Compound & Case & Method & Result \\
\hline
gaseous NCl3⁺ & doublet, cation of: nitrogen trichloride & ωB97X-D3(BJ) & N-Cl distance (center to ligand) 1.643 Å; Cl-N-Cl angle 120 degrees \\
gaseous NClBr2⁻ & doublet, anion of: dibromochloroamine & ωB97X-D3(BJ) & N-Cl distance 1.720 Å; shortest N-Br distance (center to ligand) 1.889 Å; longest N-Br distance (center to ligand) 2.671 Å; Br-N-Br angle 103 degrees; smallest Br-N-Cl angle 104 degrees; largest Br-N-Cl angle 108 degrees \\